Simulation summary

| compound | space group | case | method | absolute reflectance anisotropy between polarizations at 250 nm [points] |
|---|---|---|---|---|
| Li-Sn-Bi compound LiSnBi | F-43m, cubic | wavelength: 250, thickness: 10 | r²SCAN | 0 |